Within HSE06 with spin–orbit coupling, conduction electrons in ordered Mg0.75Cd0.25Te (space group P-4m2, no. 115) is found to have a Seebeck coefficient S at T = 900 K and doping concentration 1e+18 cm⁻³ of -418 μV/K, a Seebeck coefficient S at T = 900 K and doping concentration 1e+19 cm⁻³ of -228 μV/K and a Seebeck coefficient S at T = 900 K and doping concentration 1e+20 cm⁻³ of -92 μV/K.
Holes in ordered HgTe0.25S0.75 (space group Pmn2_1, no. 31) was studied in r2SCAN with spin–orbit coupling (remark: The undoped crystal's own electrons and holes change the coefficient by 10 μV/K or more up to 10¹⁹ per cm³ at 300 K, up to 10²⁰ at 600 K and up to 10²⁰ at 900 K, and the second set's often at heavier doping and lower temperature too. Those values, of which some even have their sign reversed, hang on the gap, and on giving electrons and holes the same relaxation time. r2SCAN usually makes a gap too narrow), where its Seebeck coefficient S at T = 900 K and doping concentration 1e+18 cm⁻³ equals -65 μV/K, its Seebeck coefficient S at T = 900 K and doping concentration 1e+19 cm⁻³ equals -42 μV/K, its Seebeck coefficient S at T = 900 K and doping concentration 1e+20 cm⁻³ equals 161 μV/K and its Seebeck coefficient S at T = 900 K and doping concentration 1e+21 cm⁻³ equals 121 μV/K.